Simulation summary

rev-vdW-DF2 predicts that OH adsorbed on Pt(111), with a quarter layer of O in fcc hollows (2×2) (coverage 0.94 per nm², intact) has a shortest bond from adsorbate O to surface Pt of 1.99 Å.